Calculated properties

PBEsol gives zincblende aluminum phosphide in No. 216 (ε_[111] = +3.6%, uniaxial) a lowest q = 0 optical phonon frequency ν_opt (minus sign if imaginary) of 413.9 cm⁻¹, an average ε∞ of 8.404, a polarization-averaged long-wavelength refractive index of 2.899 and an optical birefringence (extraordinary minus ordinary) of 0.054. Experiment gives unstrained AlP (F-43m) a refractive index of 2.97 (at the band-gap energy). Experiment gives unstrained AlP (sphalerite, F-43m) an electronic permittivity of 7.5 (derived from refractive index measurements).
HSE06 gives Ca2IrAgC in No. 123 a heat of formation of -0.30 eV atom⁻¹.